Calculated properties

r2SCAN predicts that AuAgSn2 intermetallic (P21/m) has a length of lattice vector a of 5.796 Å, a unit-cell edge length b of 4.194 Å, a unit-cell edge length c of 7.767 Å, a crystallographic density Dx of 10.12 g/cm³, an avg. NN distance rNN of 2.837 Å and a conventional-cell β of 109.6 °.

r2SCAN gives substitutional tantalum on the titanium site (Ta_{Ti}) (site 2 of 2) in AgCrTiS4 (silver chromium titanium sulfide) (P2) (1 out of 4) a length of lattice vector a of 5.994 Å, a unit-cell edge length b of 6.923 Å, a unit-cell edge length c of 6.470 Å, a ⟨dNN⟩ (dopant site, 6-fold coordination) of 2.449 Å and a relative change in volume per atom of 0.063 %.

r2SCAN predicts that substitutional germanium on the indium site (Ge_{In}) in Hf3Fe2In3 intermetallic (P31m) (1 out of 9) has a length of lattice vector a of 7.209 Å, a unit-cell edge length c of 3.232 Å, a ⟨dNN⟩ (dopant site, 12-fold coordination) of 2.988 Å and a relative change in volume per atom of -1.294 %.

r2SCAN predicts that substitutional antimony on the sulfur site (Sb_{S}) (6-fold site) in Mg6ZrS8 (magnesium zirconium sulfide) (I4/mmm) (1 out of 16) has a length of lattice vector a of 7.459 Å, a unit-cell edge length c of 10.56 Å, a ⟨dNN⟩ (dopant site, 6-fold coordination) of 2.773 Å and a relative change in volume per atom of 3.872 %.